Computed values

Within a calculation of effective masses (r2SCAN on HSE06+D3's structure, without spin-orbit coupling), CaCdSbBr (space group P-3m1) (remark: or more) is found to have a mh* along the heaviest direction of 50 m0.

Within a calculation of effective masses (r2SCAN on HSE06+D3's structure, without spin-orbit coupling), HfNI (hafnium nitride iodide) (space group Pmmn, #59) is found to have a mh* along the heaviest direction of 1.56 m0, a splitting between the top two valence bands at the VBM of 0.26 eV, a closest approach in energy of the next band to the lowest conduction band in the vicinity of the CBM of 1.53 eV and a closest approach in energy of the top valence band to the next lower band around the VBM of 0.20 eV.

BaFMnSb (space group P4/nmm, #129) was studied in r2SCAN+rVV10 (remark: or more), where its mh* along the heaviest direction equals 50 m0.

Within r2SCAN+rVV10, ICl (iodine chloride) (space group P2_1/c, #14) is found to have a mh* along the heaviest direction of 5.93 m0, a splitting between the top two valence bands at the VBM of 0.12 eV, a closest approach in energy of the next band to the lowest conduction band in the vicinity of the CBM of 0.00 eV, a closest approach in energy of the top valence band to the next lower band around the VBM of 0.00 eV, an abs(Ec↑ − Ec↓) of 0.00 eV and an absolute VBM offset between spin channels of 0.00 eV.

Within a calculation of effective masses (r2SCAN on HSE06's structure, without spin-orbit coupling), Li2SrNb2O7 (space group I4/mmm) is found to have a mh* along the heaviest direction of 7.04 m0, a splitting between the top two valence bands at the VBM of 0.10 eV, a closest approach in energy of the next band to the lowest conduction band in the vicinity of the CBM of 0.07 eV and a closest approach in energy of the top valence band to the next lower band around the VBM of 0.00 eV.

Within r2SCAN+rVV10, PbICl (lead chloride iodide) (space group Pnma, #62) is found to have a mh* along the heaviest direction of 3.24 m0, a splitting between the top two valence bands at the VBM of 0.42 eV, a closest approach in energy of the next band to the lowest conduction band in the vicinity of the CBM of 0.00 eV, a closest approach in energy of the top valence band to the next lower band around the VBM of 0.00 eV, a max(⟨me*⟩, ⟨mh*⟩) of 1.73 m0 and an average effective mass m* of the heavier charge carrier relative to that of the lighter one of 4.00.

Cr3S2ScSe4 (space group P-1, #2) was studied in r2SCAN meta-GGA, where its mh* along the heaviest direction equals 1.41 m0, its splitting between the top two valence bands at the VBM equals 0.02 eV, its closest approach in energy of the next band to the lowest conduction band in the vicinity of the CBM equals 0.16 eV and its closest approach in energy of the top valence band to the next lower band around the VBM equals 0.01 eV.

As2Mn3 (space group P4_2/nmc, #137) was studied in r2SCAN+rVV10, where its mh* along the heaviest direction equals 27.58 m0, its splitting between the top two valence bands at the VBM equals 0.00 eV, its closest approach in energy of the next band to the lowest conduction band in the vicinity of the CBM equals 0.00 eV and its closest approach in energy of the top valence band to the next lower band around the VBM equals 0.00 eV.

Within r2SCAN+rVV10, ClCoS (space group Pmmn, #59) is found to have a mh* along the heaviest direction of 17.59 m0, a splitting between the top two valence bands at the VBM of 0.31 eV, a closest approach in energy of the next band to the lowest conduction band in the vicinity of the CBM of 0.05 eV, a closest approach in energy of the top valence band to the next lower band around the VBM of 0.17 eV, a lightest in-plane electron effective mass of 0.20 m0 and a ratio of maximum to minimum in-plane electron effective mass of 19.9.

rock-salt TlBr (space group Fm-3m) was studied in r2SCAN+rVV10, where its mh* along the heaviest direction equals 0.42 m0, its splitting between the top two valence bands at the VBM equals 1.74 eV, its closest approach in energy of the next band to the lowest conduction band in the vicinity of the CBM equals 2.09 eV, its closest approach in energy of the top valence band to the next lower band around the VBM equals 1.64 eV, its max(⟨me*⟩, ⟨mh*⟩) equals 0.42 m0 and its average effective mass m* of the heavier charge carrier relative to that of the lighter one equals 1.30. In experiments on TlBr (cubic, Pm-3m), the hole mass is 0.7 m_e (polaron).

GeLi2PbS4 (space group I-42m, #121) was studied in r2SCAN meta-GGA, where its mh* along the heaviest direction equals 0.93 m0, its splitting between the top two valence bands at the VBM equals 0.81 eV, its closest approach in energy of the next band to the lowest conduction band in the vicinity of the CBM equals 0.28 eV, its closest approach in energy of the top valence band to the next lower band around the VBM equals 0.20 eV, its abs(Ec↑ − Ec↓) equals 0.00 eV and its absolute VBM offset between spin channels equals 0.00 eV.

Within r2SCAN+rVV10, Zn(OH)2 (zinc(II) hydroxide) (space group P-3m1, #164) is found to have a mh* along the heaviest direction of 2.43 m0, a splitting between the top two valence bands at the VBM of 2.36 eV, a closest approach in energy of the next band to the lowest conduction band in the vicinity of the CBM of 4.10 eV, a closest approach in energy of the top valence band to the next lower band around the VBM of 0.00 eV and an average in-plane hole effective mass of 1.09 m0.

ClRe3Se4 (space group P-1, #2) was studied in r2SCAN+rVV10, where its mh* along the heaviest direction equals 1.92 m0, its splitting between the top two valence bands at the VBM equals 0.14 eV, its closest approach in energy of the next band to the lowest conduction band in the vicinity of the CBM equals 0.35 eV and its closest approach in energy of the top valence band to the next lower band around the VBM equals 0.03 eV.

AgCl5Cs2Ge (space group Cm, #8) was studied in r2SCAN meta-GGA, where its mh* along the heaviest direction equals 15.71 m0, its splitting between the top two valence bands at the VBM equals 0.57 eV, its closest approach in energy of the next band to the lowest conduction band in the vicinity of the CBM equals 0.77 eV, its closest approach in energy of the top valence band to the next lower band around the VBM equals 0.51 eV, its abs(Ec↑ − Ec↓) equals 0.00 eV and its absolute VBM offset between spin channels equals 0.00 eV.

alpha-copper(I) tetrachloroaluminate was studied in r2SCAN+rVV10, where its mh* along the heaviest direction equals 13.46 m0, its splitting between the top two valence bands at the VBM equals 0.07 eV, its closest approach in energy of the next band to the lowest conduction band in the vicinity of the CBM equals 1.19 eV and its closest approach in energy of the top valence band to the next lower band around the VBM equals 0.00 eV.

BaS (space group P63/mmc) was studied in r2SCAN meta-GGA, where its mh* along the heaviest direction equals 1.77 m0, its splitting between the top two valence bands at the VBM equals 0.78 eV, its closest approach in energy of the next band to the lowest conduction band in the vicinity of the CBM equals 1.89 eV and its closest approach in energy of the top valence band to the next lower band around the VBM equals 0.69 eV.

Within r2SCAN meta-GGA, Cd2S4Si (space group I-4, #82) (remark: or more) is found to have a mh* along the heaviest direction of 50 m0.

Within r2SCAN+rVV10, As4In2Sr3 (space group C2/c, #15) is found to have a mh* along the heaviest direction of 0.67 m0, a splitting between the top two valence bands at the VBM of 0.46 eV, a closest approach in energy of the next band to the lowest conduction band in the vicinity of the CBM of 0.30 eV, a closest approach in energy of the top valence band to the next lower band around the VBM of 0.39 eV, an abs(Ec↑ − Ec↓) of 0.00 eV and an absolute VBM offset between spin channels of 0.00 eV.

Within r2SCAN meta-GGA, cubic antiperovskite HNa3Te is found to have a mh* along the heaviest direction of 0.86 m0, a splitting between the top two valence bands at the VBM of 1.87 eV, a closest approach in energy of the next band to the lowest conduction band in the vicinity of the CBM of 0.00 eV, a closest approach in energy of the top valence band to the next lower band around the VBM of 0.87 eV and a p-type Fermi surface complexity factor Nv*K* of 8.1.

Within r2SCAN meta-GGA, β-germanium(IV) nitride is found to have a mh* along the heaviest direction of 8.36 m0, a splitting between the top two valence bands at the VBM of 0.22 eV, a closest approach in energy of the next band to the lowest conduction band in the vicinity of the CBM of 1.30 eV and a closest approach in energy of the top valence band to the next lower band around the VBM of 0.00 eV.

Within r2SCAN meta-GGA, Si3AsP2Cl3 (space group P31m) is found to have a mh* along the heaviest direction of 3.05 m0, a hole density-of-states effective mass of 2.86 m0, a splitting between the top two valence bands at the VBM of 0.00 eV, a closest approach in energy of the top valence band to the next lower band around the VBM of 0.00 eV and a limited electron DOS mass of 1.99 m0.

Within r2SCAN+rVV10, ScI3 (scandium triiodide) (space group R-3, #148) is found to have a mh* along the heaviest direction of 1.60 m0, a splitting between the top two valence bands at the VBM of 0.02 eV, a closest approach in energy of the next band to the lowest conduction band in the vicinity of the CBM of 0.00 eV and a closest approach in energy of the top valence band to the next lower band around the VBM of 0.00 eV.

Within r2SCAN+rVV10, β-silver orthovanadate is found to have a mh* along the heaviest direction of 2.62 m0, a splitting between the top two valence bands at the VBM of 0.77 eV, a closest approach in energy of the next band to the lowest conduction band in the vicinity of the CBM of 1.55 eV, a closest approach in energy of the top valence band to the next lower band around the VBM of 0.47 eV, an abs(Ec↑ − Ec↓) of 0.00 eV and an absolute VBM offset between spin channels of 0.00 eV.

Within r2SCAN+rVV10, AgLiSb2Sr2 (space group P-6m2, #187) is found to have a mh* along the heaviest direction of 0.737 m0, a splitting between the top two valence bands at the VBM of 0.00 eV and a limited electron DOS mass of 1.09 m0.

NaO5ScZn3 (space group P3m1, #156) was studied in a calculation of effective masses (r2SCAN on HSE06's structure, without spin-orbit coupling) (remark: or more), where its mh* along the heaviest direction equals 50 m0.

Within r2SCAN+rVV10, alpha-BiBr (space group C2/m) is found to have a mh* along the heaviest direction of 2.58 m0, a splitting between the top two valence bands at the VBM of 0.10 eV, a closest approach in energy of the next band to the lowest conduction band in the vicinity of the CBM of 0.01 eV, a closest approach in energy of the top valence band to the next lower band around the VBM of 0.03 eV and a max(⟨me*⟩, ⟨mh*⟩) of 0.62 m0.

Within r2SCAN meta-GGA, GaNbO6Pb2 (space group R3m, #160) is found to have a mh* along the heaviest direction of 0.94 m0, a splitting between the top two valence bands at the VBM of 0.00 eV, a closest approach in energy of the next band to the lowest conduction band in the vicinity of the CBM of 0.00 eV, a closest approach in energy of the top valence band to the next lower band around the VBM of 0.00 eV, an abs(Ec↑ − Ec↓) of 0.00 eV and an absolute VBM offset between spin channels of 0.00 eV.

FeGaSe4Tl2 (space group I-42m, #121) was studied in r2SCAN+rVV10, where its mh* along the heaviest direction equals 4.00 m0, its splitting between the top two valence bands at the VBM equals 0.20 eV, its closest approach in energy of the next band to the lowest conduction band in the vicinity of the CBM equals 0.17 eV and its closest approach in energy of the top valence band to the next lower band around the VBM equals 0.11 eV.

Y4C2SeI2 (space group P-3m1) was studied in r2SCAN+rVV10, where its mh* along the heaviest direction equals 3.548 m0, its splitting between the top two valence bands at the VBM equals 0.00 eV and its limited electron DOS mass equals 1.06 m0.

Within r2SCAN+rVV10, PtSnS (space group Pca21) is found to have a mh* along the heaviest direction of 0.76 m0, a splitting between the top two valence bands at the VBM of 0.73 eV, a closest approach in energy of the next band to the lowest conduction band in the vicinity of the CBM of 0.26 eV, a closest approach in energy of the top valence band to the next lower band around the VBM of 0.19 eV and a heaviest directional mass among electrons and holes of 0.76 m0.

CaIn2Te4 (space group Cccm, #66) was studied in r2SCAN+rVV10, where its mh* along the heaviest direction equals 0.87 m0, its splitting between the top two valence bands at the VBM equals 0.08 eV, its closest approach in energy of the next band to the lowest conduction band in the vicinity of the CBM equals 0.62 eV and its closest approach in energy of the top valence band to the next lower band around the VBM equals 0.00 eV.

Ag2CdI2Te (space group Imm2, #44) was studied in r2SCAN+rVV10, where its mh* along the heaviest direction equals 2.13 m0, its splitting between the top two valence bands at the VBM equals 0.06 eV, its closest approach in energy of the next band to the lowest conduction band in the vicinity of the CBM equals 2.04 eV, its closest approach in energy of the top valence band to the next lower band around the VBM equals 0.00 eV, its abs(Ec↑ − Ec↓) equals 0.00 eV and its absolute VBM offset between spin channels equals 0.00 eV.